Calculated properties

We ran HSE12 on yuanjiangite (AuSn) (uniaxial [0001] strain of -0.5%) and found that its computed energy gap is 0.00 eV. In the lab, unstrained AuSn (B8_1, P63/mmc) shows a band gap of 0 eV (a metal, no gap).